Simulation summary

crystal, symmetry, system, method, result
Mg2CdZnO4, I-42m, +0.8% biaxial strain in the (001) plane, rev-vdW-DF2, "energy relative to the unstrained cell 0.382 meV/atom; mean in-plane stress, positive in tension 0.613 GPa"
gahnite (Al₂O₄Zn), -, -2.25% uniaxial strain along [110], PET-OMAD-S (machine-learned potential), "energy relative to the unstrained cell 4.264 meV/atom; uniaxial stress, positive in tension -6.348 GPa"
ordered ScTe₀.₅S₀.₅, R3m, -1% biaxial strain in the (11-20) plane, HSE06, "energy relative to the unstrained cell 2.496 meV/atom; mean in-plane stress, positive in tension -1.932 GPa"
Pb4SSe2Te, R3m, -1.5% biaxial strain in the (11-20) plane, GFN1-xTB (tight binding), "energy relative to the unstrained cell 5.980 meV/atom; mean in-plane stress, positive in tension -2.580 GPa"